Calculations on Ti at the Σ9 (221)[1-10] symmetric tilt grain boundary in fcc Rh (one solute atom per 0.87 nm²) with DFT-PBEsol (remark: the same calculation in r2SCAN missed its lab check) yield an E_seg,min (from a bulk Rh substitutional site, negative if bound) of -0.18 eV.